Task: estimate the r2SCAN on r2SCAN+rVV10 geometries result for a free-standing θ-Al2O3(001) slab (C2/m) with 6 cation layers (11.8 × 2.9 × 5.6 Å cell setting, 2×1 lateral supercell, uptake of 1 NH3 per 34 Å² of each surface) (remark: not checked against measurements).
Answer: surface energy γ (mean of both faces, relative to the crystal and free NH3 at 0 K) 1.24 J/m2, 0 K formation energy E_f relative to bulk corundum (R-3c) and NH3(g) 274.2 meV per cation, energy of the crystal that it was cut from relative to the bulk α (corundum, R-3c) phase 54.6 meV per cation and ΔE per adsorbed NH3 with respect to the clean film (negative when adsorption is favored) -2.708 eV

Task: estimate the LAK on r2SCAN geometries result for an O atom (bonded to 2 In and 1 Ga; 3.89 Å from the defect) at interstitial H (charge -1; as a hydroxyl; nearest metals Ga at 2.4 Å, Zn at 2.6 Å, In at 2.8 Å, Ga at 3.1 Å and Zn at 3.3 Å) in InGaZnO4 with an amorphous structure (remark: such values missed their lab check; a learned potential made the glass; metals trap two of the electrons, and in HSE06 such forms are almost never as stable as charge +1; includes a lasting rearrangement of the glass; the sign means little, as η is near 1).
Answer: ¹⁷O C_Q -3.69 MHz

Q: What does r2SCAN ΔSCF on r2SCAN+rVV10 geometries give for a C atom (in C6H16N, which has no bond to the surface; bonded to 2 H, N and C; one of 3 alike) of reacted NEt3 (turned into C6H16N (with H from the slab, with no bond to the surface)) on amorphous SiO2 with a surface OH density of 4.1 nm⁻² (surface coverage 0.69 nm⁻²) (remark: its lab check passed, but had no case like this; one small patch, and a learned potential made the glass; the surface is metastable, as it has a lower form; other products may be lower)?
A: The C 1s binding energy (referenced to the vacuum level of the adsorbate-free surface, calibrated to one measured line) is 291.79 eV.

Q: What does r2SCAN ΔSCF on r2SCAN+rVV10 geometries give for a Cl atom (bonded to Ru of the surface; one of 3 alike) of reacted InCl3 (split into In (on Ru) and 3 × Cl (on Ru)) on (2×2)-O/Ru(0001) (0.25 ML, hcp hollow) (surface coverage 0.99 nm⁻²) (remark: not checked against measurements; other products may be lower)?
A: The Cl 2p3/2 CLS vs. In-bonded Cl in gas-phase InCl3 (WF of the adsorbate-free surface added) is -3.46 eV, the Cl 2p3/2 BE shift, initial-state part (adsorbate-free surface WF added, reference: Cl bonded to In in gas-phase InCl3) is -0.53 eV and the final-state effect on the Cl 2p3/2 core-electron binding energy shift from Cl bonded to In in gaseous InCl3, with energy scales aligned by adding the adsorbate-free surface's work function is -2.93 eV.